Calculated properties

Task: estimate the r2SCAN meta-GGA result for a free-standing (100) slab, 0.77 nm thick, of Ir (iridium) [Fm-3m] (slab of 4 atomic layers, ordered H adlayer (6.7 atoms/nm²) on the top surface, 300 K, transport along [011]) (remark: not checked against measurements).
Answer: ballistic conductance per width (Fermi level shifted by -0.2 eV) 17.6 G₀/nm, ballistic conductance per width (Fermi level shifted by -0.1 eV) 18.1 G₀/nm, ballistic conductance per width (Fermi level shifted by +0.1 eV) 15.4 G₀/nm and ballistic conductance per width (Fermi level shifted by +0.2 eV) 14.3 G₀/nm